Simulation summary

Q: What does r2SCAN meta-GGA give for As2S2Te (I4/mmm)?
A: The density of states within about 0.2 eV of the Fermi level is 0.305 states/eV per atom.

Task: estimate the AM05 result for tetragonal CrNi₆Pb (P4/mmm).
Answer: computed band gap 0.00 eV

Q: What does r2SCAN+rVV10 give for rhombohedral BiAlO₃ (R3c)?
A: The volume is 11.0 Å³ per atom.

Task: estimate the DFT (PBEsol) result for tetragonal LaRuPb (P4/nmm).
Answer: lowest optical phonon at the zone centre (negative if imaginary) 55.38 cm⁻¹

Q: What does PET-OMat-S (machine-learned potential) give for monoclinic Cu₂Ni₃Sn₂ (C2/m) (remark: without LO-TO splitting)?
A: The highest zone-center phonon is 256 cm⁻¹.

Task: estimate the WC result for RuGaF6 (R-3).
Answer: largest spin moment on one atom 0.806 μB

Q: What does r2SCAN+D3(BJ) give for orthorhombic SeO₃ (Cmcm) (at 1 gigapascals) (remark: doubtful)?
A: The hole mass (harmonic mean over directions) is 2.749 m_e.

Task: estimate the HSE06 hybrid DFT result for rhombohedral Sc₅Hf₃C₈ (R3̄m).
Answer: formation energy -0.52 eV per atom

Task: estimate the vdW-DF3-opt2 result for tetragonal SrNi₂Pb₂ (I4/mmm).
Answer: density of states within about 0.2 eV of the Fermi level 0.652 states/eV per atom

Q: What does r2SCAN meta-GGA give for rhombohedral Hf (R3̄m)?
A: The lattice constant a is 3.184 Å, the lattice constant c is 22.88 Å, the density is 13.28 g/cm³, the mean distance to the nearest neighbour is 3.130 Å and the shortest distance from Hf to another atom is 3.130 Å.
In experiments on Hf (α, P63/mmc), the density is 13.1 g/cm³ (300 K).

Task: estimate the MACE-MPA-0 (machine-learned potential) result for orthorhombic NbIr (Pmma).
Answer: formation energy -0.51 eV per atom

Q: What does SevenNet-0 (machine-learned potential) give for cubic ScMnNi₄ (F4̄3m)?
A: The volume is 13.0 Å³ per atom.